First-principles data

At the PBEsol level, Ti substituting for Sc (site 3 of 3) in ScAlN2 (space group Cm) (1 in 6) (remark: doubtful: it includes the strain energy of another functional's geometry) shows a substitution energy E_sub of 1.2 eV.
At the vdW-DF-C09 level, the (100) surface of AlFeF5 (space group Immm) (5.4 Å slab) shows a largest single-site spin moment (m_max) of 3.725 μB.